DFT results

ωB97M-V/SMD//B3LYP-D4 with no outer waters predicts that [Hf(H₃SiO₄)(OH)₅]²⁻(aq) (octahedral, singlet, ligand bound by 1 O, protonated at O ×3; ligand, in any protonation state: silicate) has a Wiberg bond order from Hf to the ligand's O of 0.57, a lowest Wiberg bond order from Hf to hydroxide of 0.54 and a highest Wiberg bond order from Hf to hydroxide of 0.68.